Simulation summary

Within DFT-r2SCAN, N on O's site near the interface of monoclinic HfO2(001) on amorphous SiO2 (0.5 Å into the monoclinic HfO2 from interface 2, at a site bonded to 2 Hf + 1 Si) (remark: one site in one model; a metastable level in HSE06; involves a charge at which the stack's own anions bond to each other; the same calculation in HSE06 missed its lab check) is found to have a transition level above valence band of monoclinic HfO2 (+2/0) of 0.20 eV.